Computed values

binary-encounter-Bethe (BEB) theory on Hartree-Fock orbitals with an ωB97M-V threshold gives gaseous AlCl2(iPr-amd) (name: dichloro(N,N'-diisopropylacetamidinato)aluminium) (remark: not checked against measurements) a total electron ionization cross section at 70 eV of 31.5 Å², a total electron ionization cross section at 100 eV of 30.8 Å², a total electron ionization cross section at 200 eV of 24.4 Å², a total electron ionization cross section at 500 eV of 14.3 Å² and a total electron ionization cross section at 1000 eV of 8.64 Å².